r2SCAN+rVV10 predicts that orthorhombic Sc₂InSe₄ [Cmcm] has a K0 of 62 GPa. HSE06 gives orthorhombic BaAg₂GeTe₄ [I222] a hole Fermi surface complexity factor (HSE06) of 1.0, a smallest eigenvalue of the HSE06 hole effective mass tensor of 0.28 m0, a mh* in the heaviest direction (HSE06) of 0.68 m0, a min[E_VB1(k) − E_VB2(k)] for the top two valence bands near the VBM (HSE06) of 1.15 eV, an assured hole Fermi surface complexity factor (HSE06) of 1.0 and an assured DOS mass md* for holes from HSE06 of 0.41 m0. HSE06 predicts that rhombohedral InSiS₃ [R-3] has a V/N of 24.5 Å³/atom. HSE06 predicts that MgCd3Te4 [Amm2] has a calculated electronic band gap of 1.86 eV. r²SCAN predicts that AgIr2O6 [P-31m] has a calculated electronic band gap of 0.00 eV. r2SCAN+rVV10 gives triclinic HfTi₃O₈(010) surface [P-1] an ionization energy of 7.78 eV. r²SCAN predicts that tetragonal HfTaC₂(110) surface [P4/mmm] has a H adsorption energy (r2SCAN) of 0.159 eV. r²SCAN predicts that trigonal YTiSbO₆ [P312] has a density ρ of 5.23 g/cm³, an E_compound − E_competing phases of 20 meV per atom and a crystal binding energy relative to isolated atoms of 6.00 eV/atom. the study of doping limits (r2SCAN, against HSE06's band edges) predicts that CuAlSeS [I212121] has an n-type Fermi-level pinning position below the conduction band edge of 1.22 eV, a VBM-referenced Fermi energy at the hole-doping limit of -0.14 eV and a min(n-type doping limit below CBM, p-type doping limit above VBM) of -0.14 eV. r²SCAN predicts that SrThV2O8 [I-4m2] has a magnetization M of 0.00 μB/atom. r²SCAN gives tetragonal CdIn₂SnN₄(102) surface [I-42m] a surface energy σ of 1.54 J m-2. r²SCAN predicts that tetragonal K₄TeO₅ [I4] has a density ρ of 3.39 g/cm³, an E_compound − E_competing phases of -65 meV per atom and a crystal binding energy relative to isolated atoms of 3.59 eV/atom. r²SCAN gives cubic Si [Ia-3] a K0 of 92 GPa. When Si (Ia-3) is measured, the bulk modulus is 117 GPa (Si-III (bc8), pressure derivative fixed at 5, compression). r²SCAN gives cubic Ta₂₄NbW₇ [Fm-3m] a V/N of 17.5 Å³/atom. RPBE gives orthorhombic Y₂Rh₂Si(100) surface [Immm] a ΔE_C (RPBE) of 2.42 eV. r²SCAN predicts that the (110) surface of MnO2 [Fd-3m] has a surface energy σ of 1.24 J m-2. r²SCAN gives monoclinic Ti₃MoB₄ [Pm] (remark: 28% if the elements aren't told apart) a relative area of the most exposed facet family in the Wulff construction of 21 %. r²SCAN gives tetragonal ThB₄(221) surface [P4/mbm] a workfunction of 3.35 eV. r2SCAN+rVV10 gives rhombohedral Li₆TlPb [R-3m] a formation enthalpy of -0.31 eV/atom. HSE06 predicts that monoclinic Y₄Ga₂O₉ [P2₁/c] has a magnetization M of 0.00 μB/atom. r2SCAN+U with independent particles and HSE06's gap, at 589 nm predicts that monoclinic Gd₂MoO₆ (gap: HSE06, wavelength: 589, thickness: 500) has a real part of the refractive index at 589 nm (provided the direct gap exceeds the photon energy) of 2.22 and a double refraction at 589 nm (if that is longer than the direct-gap wavelength) of 0.105. r²SCAN gives orthorhombic Rh₅Al₂Si [Pbam] a formation enthalpy of -0.88 eV/atom. r²SCAN gives rhombohedral Y₂Zn₂Te(0001) surface [R-3m] a surface energy σ of 0.87 J m-2. r²SCAN predicts that a neutral vacancy on the O sublattice (V_O) in triclinic Y₅Nb₂O₁₂ [P-1] has a vacancy-induced Δμ_tot of 0.00 μ_B. the study of a defect (r2SCAN, against HSE06's band edges, with one trapped carrier's self-interaction removed) gives Sn on Pb's site in Pb2MgO5 [Cmcm] a defect formation energy at mid-gap under the most favorable growth conditions of 0.18 eV and a defect formation energy at mid-gap on the lowest-energy site under the most favorable growth conditions of 0.18 eV. r²SCAN predicts that the (001) surface of Ag4TeS5 [I4/m] has a surface energy σ of 0.34 J m-2. HSE06 with spin-orbit coupling where it matters, averaged at 300 K, over all directions predicts that tetragonal Mg₂HgZnSe₄ [I-42m] has a HSE06 mean hole effective mass mh* of 0.93 m0. r2SCAN+rVV10 predicts that the (101) surface of Nd3NSe3 [Pnma] has a surface energy σ of 0.67 J m-2. r2SCAN+rVV10 predicts that orthorhombic Sc₃Te [Cmcm] has a density ρ of 4.64 g/cm³, an E_compound − E_competing phases of 17 meV per atom, a crystal binding energy relative to isolated atoms of 4.48 eV/atom and a total density of states (TDOS) at EF of 0.73 per eV per atom. r2SCAN+rVV10 gives enargite-type Cu₃SbS₄ a rigidity modulus of 31 GPa and a Young's modulus of 82 GPa. r²SCAN gives Gd4SiS3 [I4/mmm] a density ρ of 6.83 g/cm³, an E_compound − E_competing phases of -17 meV per atom, a crystal binding energy relative to isolated atoms of 5.66 eV/atom and a total density of states (TDOS) at EF of 0.37 per eV per atom. r²SCAN predicts that tetragonal CdZn₁₅Ge₁₆P₃₂ [I-4] has a density ρ of 4.20 g/cm³, an E_compound − E_competing phases of 2 meV per atom and a crystal binding energy relative to isolated atoms of 3.30 eV/atom.